Computed values

| formula | symmetry | functional | hole mass (harmonic mean over directions) [m_e] |
|---|---|---|---|
| ZrGe2O6 | P-31m | r2SCAN | 1.918 |